Calculated properties

Task: estimate the AM05 result for a neutral La vacancy (site 1 of 3) in SrLa3Au4 (space group P4/mmm) (32-atom cell).
Answer: DOS within ~0.4 eV of EF 0.805 states/eV per atom

Q: What does DFT (r2SCAN) give for Cu on the Co site (Cu_Co) in Co₂NiGa₃ (space group P4/mmm) (1 in 8)?
A: The DOS within ~0.4 eV of EF is 0.512 states/eV per atom.